Computed values

## wurtzite-structure AlN, (0001) film, εxx = εyy = +2%, lowest unconstrained switching pathway found, 48 f.u. switched
r2SCAN results
remark: not checked against measurements
ΔEsw (switching barrier): 83.9 meV per formula unit

## Hf4CuP in P4/mcc, r2SCAN structure
r2SCAN + Boltzmann transport with a constant mean free path results
remark: not checked against measurements
orbital MR (B ⊥ I, Bλ = 100 T nm, three-axis average): 5.6 %
orbital MR (B ⊥ I, Bλ = 1000 T nm, three-axis average): 110 %
longitudinal orbital MR (three-axis average, field × mean free path = 100 T nm): 2.7 %
longitudinal orbital MR (three-axis average, field × mean free path = 1000 T nm): 32 %

## gaseous HfCl4(py), name: tetrachloro(pyridine)hafnium
PBE0-D3(BJ)//ωB97X-D3(BJ) results
remark: not checked against measurements
vertical IE: 9.97 eV
AIE: 9.32 eV
vertical electron affinity (VEA): 1.02 eV
adiabatic electron affinity Eea: 1.54 eV
negative-ion vertical detachment energy: 2.24 eV

## β-Ga2O3 in C2/m, F on O's site next to N on O's site, charge +1, spin 1/2, on the O site with 3 Ga at a mean 1.91 Å and the O site with 3 Ga at a mean 1.87 Å, about C1 symmetry, nucleus: Ga with 3 O at 1.83 to 1.86 Å and 1 N at 1.89 Å, 1.89 Å from the atom with the most spin
r2SCAN on HSE06 geometries results
remark: the isotropic part lacks core polarization; in a test radical the isotropic part was over 25% off the all-electron value
Fermi contact term for ⁶⁹Ga: -125 MHz
Ga-69 dipolar hyperfine constant A_dip (A∥ = A_iso + 2A_dip): 3.09 MHz

## trivalent Si center back-bonded to two Si atoms and one O atom near the Si(001)/Al2O3 interface, 0.6 Å into the Si from interface 1, the upper (001) face of Si against Al2O3, total charge +1, reaction: Si-H + H on an anion → bare Si + H2
HISS results
remark: one path at one site in one model; the end is hardly a minimum; the same calculation in HSE06 missed its lab check
energy of the final configuration relative to an isolated uncharged dangling bond, H2 in vacuum and a hole at the valence-band maximum of silicon: -0.55 eV

## pristine Cu(111), H2 adsorbed on a full inhibitor layer of ethanethiol (bound by EtSH → C2H5S* + ½ H2; 6.1 per nm²), lateral cell area: 1.48 nm²
rev-vdW-DF2//r2SCAN+rVV10 results
remark: r2SCAN+rVV10 missed its lab check on layers' densities and losses
adsorption energy for molecular (undissociated) adsorption, negative if favorable: -0.04 eV

## the reaction SiH(CH3)3* → SiH(CH3)2* + CH3* on Mo(110)
harmonic transition-state theory on RPBE//rev-vdW-DF2 results
remark: it probably has a faster way to split
log10 of the reverse rate constant in s⁻¹ at 300 °C, per site at unit coverages: -9.2
log₁₀ of the surface reaction probability per collision from the gas phase at 300 °C: -18.5

## N2* dissociation to 2 N* on NH/Ru(0001) at a coverage of 5.9 NH/nm², simulation cell of 1.02 nm² in the surface plane
r2SCAN+rVV10//rev-vdW-DF2 results
remark: not checked against measurements
reaction energy for separately adsorbed reactants and products: -0.63 eV

## hydroxylated m-HfO2(-111) surface (OH coverage: 2.3 nm⁻² terminal, 2.3 nm⁻² bridging), band of the antisymmetric Hf-O stretch of O bonded to two Hf (mixed with the antisymmetric Hf-O stretch of O bonded to three Hf; one mode per cell) at the reacting site after the step (O)2HfCl2* + H2O → (O)2HfCl(OH)* + HCl (earlier: HfCl4 binds at O-H and loses Cl as HCl, then the grafted group loses Cl as HCl to another O-H), lateral cell size 1.3 nm²
r2SCAN+rVV10 results
remark: the product may have lower forms
d_avg of the bonds involved in the stretching mode: 1.899 Å
Cartesian harmonic force constant k coupling the two atoms along their bond: 24.9 eV/Å²
relative contribution of the named vibration to the band: 64 %

## underdense amorphous InGaZnO4 of density 5.53 g/cm³, O atom (bonded to 1 In and 2 Ga at 1.83 to 2.22 Å), pristine, quenched model 4
HSE06 on r2SCAN geometries results
remark: such values missed their lab check; a learned potential made the glass
¹⁷O C_Q: 5.74 MHz

## rhodium in Fm-3m, Nb solute substituting for Rh at the 60° dislocation with Burgers vector 1/2⟨110⟩, b = 1/2⟨110⟩, ξ ∥ ⟨110⟩, (111) glide plane, defect repeated periodically every 8.0 Å along the line
PBEsol results
dNN(Nb) at the dislocation core: 2.63 Å
net charge of Nb at the dislocation core from Löwdin population analysis: 0.28 e
distance from the dislocation core center to the most stable site: 4.9 Å
ΔV/V (Voronoi) of its most favorable site in the clean core: 4.4 %

## amorphous mixed oxide of indium, gallium and zinc in the atomic proportions 4:1:1, O atom (neighbours Ga at 2.05 Å (which has 5 O), In at 2.11 Å (5 O), In at 2.24 Å (6 O), In at 2.29 Å (6 O)), undefected host, quenched structure no. 1, broadening width 1 eV, energies corrected to reproduce the experimental peak in ZnO
r2SCAN with half a core hole results
remark: not checked against measurements; a learned potential made the glass
cross section at the 1st of 3 maxima in the O K-edge NEXAFS spectrum: 1.05 Mb
maximum cross-section σ_max of O K-edge absorption peak 2 of 3: 1.00 Mb
O K-edge XAS peak height (absolute cross section, 3rd of 3 peaks): 0.95 Mb

## zinc-blende GaP in F-43m, Tc on Ga's site, net spin 0 μB at charge 0 and 1 μB at charge -1
HISS results
remark: such values missed their lab check
vertical emission energy for radiative capture of an electron by the defect in charge state 0: 0.46 eV
vertical absorption energy for exciting an electron from the defect at charge -1 to the conduction band: 0.85 eV
classical (Franck-Condon) emission energy for radiative hole capture at charge -1: 1.69 eV
vertical photoionisation energy for hole release from charge state 0: 2.08 eV

## Rh5Ti3 in Pbam, relaxed using the r2SCAN functional, c the shortest axis and b the longest
r2SCAN + Boltzmann transport with a constant relaxation time results
remark: this method missed its lab check on Hall coefficients for a constant mean free path
low-field Hall coefficient R0 for H ∥ a at T = 295 K: 4.83 ×10⁻¹⁰ m³/C
ordinary Hall coefficient for B ∥ b and ωcτ ≪ 1 at 295 K (RH < 0 for electrons): 2.59 ×10⁻¹⁰ m³/C
ordinary part of the weak-field Hall coefficient at 295 K for H//c (RH < 0 if electron-like): 6.41 ×10⁻¹⁰ m³/C
orientation-averaged normal Hall coefficient at 295 K (low field, negative for n-type conduction): 4.61 ×10⁻¹⁰ m³/C

## gas-phase reaction [LaCl3]2 → 2 LaCl3
ωB97M-V//PBE0-D3(BJ) results
remark: not checked against measurements
dissociation enthalpy ΔH at 298 K: 194.9 kJ mol⁻¹
ΔG_rxn at 298 K and 1 bar: 140 kJ mol⁻¹
ΔG_rxn at 500 K and 1 bar: 100 kJ mol⁻¹
ΔG_rxn at 700 K and 1 bar: 60 kJ mol⁻¹

## alpha-cristobalite SiO2 (101) surface, single silanol coverage 4.9 /nm², reaction O-Hf(C5H5)(NMe2)2* + O → O-Hf(C5H5)(NMe2)(NMeCH2)* + OH (hydrogen abstraction by a radical; following O-H* + HfCp(NMe2)3 → O-Hf(C5H5)(NMe2)2* + HNMe2; the grafted Hf is bonded to one O of the surface), 1.63 nm² slab cell
rev-vdW-DF2//r2SCAN+rVV10 results
remark: not checked against measurements
ΔE_rxn from the separated reactants to the separated products: -0.73 eV
reaction energy at the most stable site found, from separated reactants to separated products: -0.78 eV

## α-AlF3(01-12), 5c site, reaction AlCl2* + F* → Al vacancy + AlFCl2(g) at a top Al atom (originally bonded to 5 F), lateral cell area of 1.92 nm²
ωB97M-V//r2SCAN+rVV10 results
remark: not checked against measurements; a state may be metastable
E_des(etch product): 4.46 eV

## aqueous Si-O scission with H3PO4 as the etching species (Si(OH)2F-OSiH3 cluster for SiO2), 3 additional explicit H₂O, etchant at 1 mol L⁻¹, associative reaction path
ωB97M-V/C-PCM//B3LYP-D4 results
remark: this method missed its lab check; the change with temperature is unreliable
log10(k_Eyring/s⁻¹) per bond at 80 °C with 1 mol/L etchant: 0.2
log10(k_Eyring/s⁻¹) per bond at 160 °C with 1 mol/L etchant: 0.5

## bare buckled-dimer Si(100), p(2×2) cell, following fluorine adsorption to 10.2 × 10¹⁴ cm⁻², lateral cell area of 1.18 nm²
r2SCAN+rVV10 results
remark: a rebuilt layer, which a real surface needn't reach
broken back-bond count per simulation cell: 2

## O in place of one Ta atom 0.9 Å below the N-terminated ε-TaN(10-11) surface, O relaxes off the site
rev-vdW-DF2 results
remark: this method missed its lab check on pure metals; a host atom moved far off its site; metastable, as the impurity lies over 1 eV lower away from the site; reference state: metastable, as the impurity lies over 1 eV lower away from the site
seg. energy (ref. like site at depth 3.3 Å, negative favors this site): -1.76 eV

## gaseous tetracarbonylnickel (Ni(CO)4), O atom (bonded to C; one of 4 alike), single molecule in vacuum
HSE06 ΔSCF on r2SCAN+rVV10 geometries results
remark: its lab check passed, but lacked some of these elements
O 1s CEBE (vs. vacuum, calibrated to one measured line): 540.30 eV
O 1s BE shift from O with 2 bonded H neighbors in H2O vapor: 0.40 eV

## stepped 4H-SiC(0001) surface with bilayer steps, H-terminated except at the reaction site, reaction SiF4(g) → SiF3* + F* (dissociative adsorption) at two neighbouring atoms of a step's edge (bare C and bare C), 2.62 nm² slab cell
r2SCAN+rVV10 results
Si-C internuclear distance across the new bond in the optimized product structure: 1.87 Å
F-C internuclear distance across the new bond in the optimized product structure: 1.45 Å

## pristine W(110), reaction [C2H5S]* + HfCl4 → Cl* + [C2H5S]HfCl3 at a full inhibitor layer of ethanethiol (bound by EtSH → C2H5S* + ½ H2; 6.1 per nm²), lateral cell area: 1.48 nm²
optB88-vdW//r2SCAN+rVV10 results
remark: not checked against measurements; the separated products may be too high
ΔE_rxn (separated reactants → separated products): 1.57 eV

## amorphous mixed oxide of indium, gallium and zinc in the atomic proportions 2:1:1, O atom (bonded to 3 In; 3.86 Å from the defect) at interstitial H (charge +1; as a hydroxyl; nearest metals In at 2.7 Å, In at 2.7 Å, In at 2.8 Å, In at 3.2 Å and Ga at 3.4 Å)
r2SCAN results
remark: such values missed their lab check; a learned potential made the glass
¹⁷O C_Q: 4.14 MHz
quadrupolar asymmetry parameter ηQ: 0.17